Calculations on C14H16N8O4Pt (P-1) with r2SCAN+rVV10 yield a calculated band-gap energy of 2.39 eV. With HSE06, we obtain for Ca2AlTaO6 (I4/m) a calculated band-gap energy of 5.61 eV. With HSE06, we obtain for LiAg2SbCl6 (R3) a calculated band-gap energy of 4.03 eV. With HSE06, we obtain for K3TlFe2Cl9 (Cm) a calculated band-gap energy of 1.57 eV. With HSE06, we obtain for Cu4HfS4 (I-42m) a calculated band-gap energy of 2.92 eV. Calculations on Cr3RhB3 (Cmcm) with r2SCAN yield a calculated band-gap energy of 0.00 eV. With r2SCAN, we obtain for CaTh(BO3)2 (R-3) a calculated band-gap energy of 5.43 eV. With r2SCAN, we obtain for Cs2CuH5 (I4mm) a calculated band-gap energy of 1.49 eV. With r2SCAN+rVV10, we obtain for Ag8Se6S (Pm-3) a calculated band-gap energy of 0.20 eV. Calculations on Ba2GdZrO6 (C2/m) with HSE06 yield a calculated band-gap energy of 0.00 eV. Experimentally, WO3 (P21/c) has a band gap of 2.7 eV. Calculations on WO3 (Pbcn) with GW (G₀W₀@r2SCAN) yield a calculated band-gap energy of 3.13 eV. Calculations on PtV3O9 (C2/c) with HSE06 yield a calculated band-gap energy of 0.00 eV.